Computed values

An O atom (neighbours Zn at 1.90 Å (which has 4 O), Zn at 1.96 Å (4 O), In at 2.10 Å (5 O), Zn at 2.13 Å (4 O); 2.4 Å from the defect) at interstitial H (charge 0; as H on metal; nearest metals Zn at 1.7 Å, In at 2.2 Å, Zn at 2.4 Å, Zn at 2.6 Å and Zn at 3.2 Å) in amorphous indium gallium zinc oxide with an atomic ratio of In:Ga:Zn = 1:1:2 was studied in HSE06 on r2SCAN geometries (remark: a learned potential made the glass; the structure isn't a minimum in HSE06; this form is never the stable one in HSE06), where its net s spin on the atom (in its PAW sphere) equals 0.006 electrons and its net p spin on the atom (in its PAW sphere) equals 0.104 electrons.

Within CCSD(T)//PBE0-D3(BJ), the gas-phase reaction SiMe3(NC4H8) + H2O → SiMe3(OH) + pyrrolidine (NC4H8: pyrrolidino) (remark: not checked against measurements; the barrier from the reactants' complex may be much higher) is found to have an activation enthalpy at 298 K (one step, from separated reactants) of 81.4 kJ/mol.

Within r2SCAN+rVV10, a short-circuited metal-insulator-metal stack (metal: W(110), insulator: wurtzite AlN(0001)) (10 cation planes thick, bcc W strained to fit the film, abrupt single-domain model, at the interface that the polarization points toward) (remark: not checked against measurements) is found to have a distance from the film's outermost cations to the electrode's first plane of 2.59 Å, a buckling of the electrode's first plane of 0.11 Å, a Bader charge of the nearer half of the electrode of -4.58 e/nm², a mean Bader charge of the film's outermost N of -2.39 e and a greatest height of the film's N beyond its outermost cations of -0.60 Å.

Within harmonic transition-state theory on optB88-vdW//rev-vdW-DF2, the elementary step CHC(C)O* + O* → CC(C)O* + OH* on Ru(10-15) (remark: the same calculation in rev-vdW-DF2 missed its lab check on barriers) is found to have a log10 of the forward rate constant in s⁻¹ (200 °C, per site at unit coverages) of -3.9, a log10 of the forward rate constant in s⁻¹ (300 °C, per site at unit coverages) of -0.8, a log10 of the forward rate constant in s⁻¹ (400 °C, per site at unit coverages) of 1.3 and a log10 of the backward rate constant in s⁻¹ (300 °C, per site at unit coverages) of 2.7.

CsCl-type BeRh ((110) single crystal, transport along [001], fully diffuse surface scattering (p = 0)) was studied in r2SCAN + a Boltzmann size-effect model (remark: not checked against measurements; its bulk resistivity comes from a calculation that missed its lab check), where its thin-film resistivity at 295 K (5 nm thick) equals 10.7 μΩ cm, its thin-film resistivity at 295 K (10 nm thick) equals 8.42 μΩ cm and its thin-film resistivity at 295 K (20 nm thick) equals 7.17 μΩ cm.

Within binary-encounter-Bethe (BEB) theory on Hartree-Fock orbitals with an ωB97M-V threshold, gaseous SnF4(CO) (name: carbonyltetrafluorotin) (remark: not checked against measurements; its ionization threshold is unsure) is found to have a total electron-impact ionization cross section at 15 eV of 0.0237 Å², a total electron-impact ionization cross section at 20 eV of 0.650 Å², a total electron-impact ionization cross section at 30 eV of 3.41 Å², a total electron-impact ionization cross section at 50 eV of 6.55 Å², a total electron-impact ionization cross section at 70 eV of 7.93 Å² and a total electron-impact ionization cross section at 100 eV of 8.61 Å².

the aqueous half-reaction [Cu(C5H7O2)(H2O)4]⁺ + e⁻ ⇌ [Cu(C5H7O2)(H2O)] + 3 H2O (ligand, in any protonation state: acetylacetonate) was studied in LC-ωPBE-D3(BJ)/SMD//B3LYP-D4 with no outer waters and a literature proton hydration energy (remark: the same calculation in ωB97M-V/SMD missed its lab check; the method's mean absolute error on like measurements is 0.44 V), where its standard reduction potential vs SHE equals 0.28 V.

the gas-phase reaction GaFCl2 → GaFCl + Cl was studied in ωB97M-V//PBE0-D3(BJ) (remark: not checked against measurements), where its bond dissociation enthalpy at 298 K equals 399.9 kJ/mol, its Gibbs energy of reaction at 298 K and 1 bar equals 359 kJ/mol, its Gibbs energy of reaction at 500 K and 1 bar equals 330 kJ/mol and its Gibbs energy of reaction at 700 K and 1 bar equals 302 kJ/mol.